Simulation summary

Compound  System  Theory  Remark  Core-level In 3d binding-energy shift (relative to its element's mean in the defect-free film) [eV]
amorphous InGaZnO4 with a low mass density of 4.75 g cm⁻³  In atom (with a share of the trapped electrons; neighbours O at 2.13 and 2.19 Å; nearest metal Zn at 3.25 Å; 3.08 Å from the defect) at an O vacancy holding one H (charge -1; as H on metal; the missing O was bonded to 2 In and 1 Ga; nearest metals Ga at 1.9 Å, In at 2.0 Å, In at 3.1 Å, Zn at 3.1 Å and In at 3.8 Å)  LAK ΔSCF on r2SCAN geometries  not checked against measurements; a learned potential made the glass; it may ionize in a larger cell; metals trap two of the electrons, and in HSE06 such forms are almost never as stable as charge +1; without the cell's charged background, about 0.2 eV higher per unit of positive charge  -0.84